{"compound": "trigonal Hf3CN2", "space_group": "P-3m1, no. 164", "method": "r2SCAN meta-GGA", "density of states N(E) averaged over approximately EF ± 0.4 eV [states/eV per atom]": 0.266}